DFT results

rev-vdW-DF2 run on clean Mo(110), ordered monolayer of the phosphonic acid C12H27O3P (R-PO(OH)2 → RPO3H* + ½ H2, R = dodecyl), 3.58 × 10¹⁴ molecules/cm², 1 per cell finished: total number of gauche linkages in the tails = 0 per cell, average number of bonds to the surface = 3 per molecule, average O–Mo bond length (molecule–surface) = 2.23 angstrom
rev-vdW-DF2 run on bare Cu(111), ordered monolayer of the alkyne C20H38 (R-C≡CH → RCC* + ½ H2, R = octadecyl), 3.64 molecules per nm², 1 per cell finished: total number of gauche linkages in the tails = 0 per cell, average number of bonds to the surface = 4 per molecule, average C–Cu bond length (molecule–surface) = 2.13 angstrom
rev-vdW-DF2 run on (001) face of bare monoclinic HfO₂, ordered monolayer of the thiol C12H23F3S (R-SH → RS* + H*, R = 12,12,12-trifluorododecyl, H* on a surface anion), 3.79 × 10¹⁴ molecules/cm², 1 per cell finished: total number of gauche linkages in the tails = 0 per cell, average number of bonds to the surface = 2 per molecule, average S–Hf bond length (molecule–surface) = 2.70 angstrom